DFT results

r²SCAN gives α-Ga₂O₃ (R-3c) with Ti/(Ti+Ga) = 3.12% (1.3×10²¹ cm⁻³) (periodic array of neutral dopants, undoped r2SCAN lattice, site symmetry 1, no SOC) (remark: the same calculation in HSE06 missed its lab check; another form is close in energy, and other methods may prefer it; dopant states pin the Fermi level, so the carrier count is an estimate) a free-carrier optical mass for light polarised along c (rigid-band host, equal electron concentration) of 0.277 m₀ and a free-carrier optical mass for light polarized perpendicular to c (rigid-band host, equal electron concentration) of 0.268 m₀. r²SCAN gives GaAlAs2 (P-4m2) with Zn on 6.25% of the Ga sites (6.8×10²⁰ cm⁻³) (ordered alloy, periodic array of neutral dopants, at the undoped r2SCAN lattice, no spin-orbit coupling) (remark: the same calculation in HSE06 missed its lab check) a hole optical effective mass along c from the rigid bands of the pristine host at equal carrier density of 0.482 m₀ and an optical mass m*_opt normal to c (undoped host, rigid bands, same hole concentration) of 0.485 m₀.